{"formula": "Ge3Si3C2", "sg": "Pm", "case": "+1.5% biaxial strain in the (001) plane, other dimensions held", "xc": "GFN1-xTB (tight binding)", "density of states within about 0.2 eV of the Fermi energy [states/eV per atom]": 0.146, "E_strained − E_unstrained [meV per atom]": 5.482, "mean in-plane normal stress in the tension-positive convention [GPa]": 3.237}
{"formula": "In2SnN", "sg": "P63/mmc", "xc": "DFT-PBEsol", "density of states within about 0.2 eV of the Fermi energy [states/eV per atom]": 0.444}